First-principles data

Formula & Symmetry & System & Functional & Theoretical gap between filled and empty levels [eV] \\
\hline
ordered SnS$_{0.2}$Se$_{1.8}$ & P3m1, trigonal & Sb$_{\mathrm{Se}}$ (site 8 of 9), 1 out of 27 & PBEsol+D3(BJ) & 0.000 \\